Calculated properties

(110)-oriented SnGeSeTe surface in P4mm, tetragonal, 8.9 Å film
functional: TPSS
remark: doubtful: it includes the strain energy of another functional's geometry
surface energy σ: 0.18 J/m^2